Calculated properties

Compound & Space group & Theory & Result \\
\hline
Y4Ni4Ga & C2/m & PBEsol & near-Fermi-level density of states (DOS, window half-width ≈ 0.2 eV) 0.805 states/eV per atom; G_VRH 25.45 GPa; Hill-averaged Young's modulus 69.97 GPa; ν (Hill average) 0.375; polycrystalline P-wave velocity 4.407 km/s; v_t (polycrystal) 1.972 km/s \\
FeZrH & Pmma & SOGGA & near-Fermi-level density of states (DOS, window half-width ≈ 0.2 eV) 0.461 states/eV per atom; spin polarization around the Fermi energy 39.91 %; largest on-site spin moment 1.192 μB; magnetocrystalline anisotropy energy (MAE, easy axis positive) -0.015 meV per atom; E_MCA/V (easy axis positive) -0.213 MJ/m³; orbital magnetic moment of the most magnetic element 0.032 μB \\